HSE06 on r2SCAN geometries run on amorphous InGaZnO4 of low density (4.75 g/cm³), In atom (neighbours O at 2.09, 2.09, 2.14, 2.19 and 2.27 Å; nearest metal Zn at 2.90 Å; 4.08 Å from the defect) at an O vacancy holding one H (charge 0; as H on metal; the missing O was bonded to 2 In and 1 Ga; nearest metals Ga at 1.7 Å, In at 1.9 Å, Ga at 3.3 Å, In at 3.4 Å and Zn at 3.7 Å) (remark: not checked against measurements; a learned potential made the glass; this method's Ga and In couplings were 30 to 70% too small in two measured radicals; the isotropic part lacks core polarization; this form is never the stable one in HSE06) finished: isotropic ¹¹⁵In hyperfine coupling = 228 MHz, principal ¹¹⁵In hyperfine value (smallest in size) = 221 MHz, principal ¹¹⁵In hyperfine value (middle in size) = 222 MHz, principal ¹¹⁵In hyperfine value (largest in size) = 241 MHz